{"formula": "baddeleyite-type HfO₂", "case": "sulfur-scandium pair (S_O–Sc_Hf), charge state +1, at the O site coordinated by 3 Hf at 2.04–2.14 Å", "xc": "r²SCAN", "Bader charge of O (one atom 3.2 Å from the defect's centre) [e]": -1.34, "Bader charge of Hf (one atom 3.2 Å from the defect's centre) [e]": 2.62, "Bader charge of O (mean over 3 atoms 3.3 Å from the defect's centre) [e]": -1.32, "Bader charge of O (one atom 3.4 Å from the defect's centre, the lower in value of 2 sorts there) [e]": -1.34, "Bader charge of O (one atom 3.4 Å from the defect's centre, the higher in value of 2 sorts there) [e]": -1.28, "Bader charge of O (one atom 3.8 Å from the defect's centre) [e]": -1.29}
{"formula": "clean hexagonal La₂O₃(0001)", "case": "O atom (bonded to H and C, and to 2 La of the surface) of intact adsorbed HCOOH, surface coverage 0.83 nm⁻²", "xc": "r²SCAN on r²SCAN+rVV10 geometries", "remark": "at best metastable, as a reacted form is lower; a bond of the surface opens", "Bader charge of O (ground state) [e]": -1.19}
{"formula": "ZrO₂(001) (monoclinic, hydroxylated, bridging OH at 7.5 nm⁻²)", "case": "O atom (in C5H7O2; bonded to C, and to Zr of the surface) of reacted acetylacetone (enol) (split into C5H7O2 (on Zr) and H (on O)), surface coverage 0.93 nm⁻²", "xc": "r²SCAN on r²SCAN+rVV10 geometries", "remark": "other products may be lower", "Bader charge of O (ground state) [e]": -1.26, "Bader charge of O (with the core hole, counting its charge) [e]": -0.75, "adsorbate's gain of Bader electrons with the core hole (which overstates the charge transfer)": 0.17}
{"formula": "α-cristobalite SiO₂(101) surface with 4.9 single silanol groups per nm²", "case": "surface O atom (bonded to H and Si, and to Hf of the adsorbate; 0.1 Å above the adsorbate-free surface's top heavy atom) beside the adsorbed product of the step O-Hf(NEtMe)3* + HCOOH → O-Hf(NEtMe)2(O2CH)* + HNEtMe (earlier: Hf(NEtMe)4 binds at O-H and loses NEtMe as HNEtMe), surface coverage 0.61 nm⁻²", "xc": "r²SCAN on r²SCAN+rVV10 geometries", "remark": "the product may have lower forms", "Bader charge of O (ground state) [e]": -1.44, "Bader charge of O (with the core hole, counting its charge) [e]": -0.87}
{"formula": "hydroxylated (0001) surface of α-Al₂O₃ with a bridging OH density of 15.3 nm⁻²", "case": "surface O atom (bonded to 2 Al, and to Al of the adsorbate; accepting an H bond from O; level with the adsorbate-free surface's top heavy atom) beside the adsorbed product of the step O-AlH2(NEtMe2)* + H2O → O-AlH(OH)(NEtMe2)* + H2 (earlier: AlH3(NEtMe2) binds at O-H and loses H as H2), surface coverage 0.73 nm⁻²", "xc": "r²SCAN on r²SCAN+rVV10 geometries", "remark": "the product may have lower forms", "Bader charge of O (ground state) [e]": -1.64, "Bader charge of O (with the core hole, counting its charge) [e]": -0.93}
{"formula": "hydroxylated anatase TiO₂(001) surface (4.7 terminal OH/nm²)", "case": "surface O atom (bonded to Ti; accepting an H bond from N, accepting an H bond from O; 0.3 Å below the adsorbate-free surface's top heavy atom) beside reacted Zr(NMe2)4 (turned into C8H26N4Zr (with H2 from the slab, on O)), surface coverage 0.78 nm⁻²", "xc": "r²SCAN on r²SCAN+rVV10 geometries", "remark": "the real surface's full reconstruction is left out; other products may be lower", "Bader charge of O (ground state) [e]": -1.05, "Bader charge of O (with the core hole, counting its charge) [e]": -0.66}